Simulation summary

Y2RhNiAl, (100) film, about 8 Å thick (on the ordered crystal's own axes) / r²SCAN / electron work function: 3.52 eV
NbBSe (space group R-3m), 2D slab, 1-layer / rev-vdW-DF2 (remark: doubtful) / electron work function: 5.18 eV
Sc2GaSn3, slab model of the (001) surface, ~8 Å thick, indexed on the ordered crystal's axes, outermost Sn replaced by Al / LDA / electron work function: 3.73 eV
WNi3(10-10) (space group P6_3/mmc), 8.7 Å thick layer / vdW-DF-cx / electron work function: 4.69 eV